First-principles data

| Crystal | Space group | Method | Density [g/cm³] | Cohesive energy [eV/atom] |
|---|---|---|---|---|
| N3PTi | C2/c | DFT (r2SCAN) | 4.08 | 5.51 |